Calculated properties

Task: estimate the r²SCAN result for interstitial He in TaVSi4 (P2).
Answer: Eb of one added He atom -4.95 eV, effective volume of one added helium atom 8.4 Å³ and change in total magnetization of the cell upon insertion of one He atom 0.00 Bohr magnetons

Task: estimate the r²SCAN result for interstitial He in Ti2V3C4 (C2/m).
Answer: Eb of one added He atom -2.86 eV, effective volume of one added helium atom 6.3 Å³ and change in total magnetization of the cell upon insertion of one He atom 0.00 Bohr magnetons

Q: What does r²SCAN give for interstitial He in Hf5TiC5 (C2/m)?
A: The Eb of one added He atom is -2.97 eV, the effective volume of one added helium atom is 3.6 Å³ and the change in total magnetization of the cell upon insertion of one He atom is 0.00 Bohr magnetons.

Task: estimate the r²SCAN result for interstitial He in CoAl3 (C2/m).
Answer: Eb of one added He atom -1.93 eV, effective volume of one added helium atom 4.2 Å³ and change in total magnetization of the cell upon insertion of one He atom 0.00 Bohr magnetons